First-principles data

MgZn2CdO4 (Pm) / WC / hole effective mass (harmonic mean over directions): 0.534 mₑ / enthalpy of mixing ΔH_mix from the Pm end members MgZn₃O₄ and MgCd₃O₄: 19.88 meV/atom
Sn₃GeS₄Se₄ (P3m1), 2D form, 2-layer / vdW-DF-C09 / hole effective mass (harmonic mean over directions): 0.499 mₑ
Na₂Se₃ (Cmc2₁) / DFT-LDA / hole effective mass (harmonic mean over directions): 0.491 mₑ
YLuCl6 (C2) / LDA (VWN) / hole effective mass (harmonic mean over directions): 1.384 mₑ
Hf2TiS6 (C2/m) / GLLB-SC / hole effective mass (harmonic mean over directions): 0.766 mₑ
WMoO₆ (Pmn2₁), 2D form, 2-layer / rev-vdW-DF2 / hole effective mass (harmonic mean over directions): 1.203 mₑ
Mo5Se7Te3 (Cm) / PBE+D3(BJ) / hole effective mass (harmonic mean over directions): 1.056 mₑ
BNbO₄ (I4₁/amd) / DFT (PBE) / hole effective mass (harmonic mean over directions): 1.895 mₑ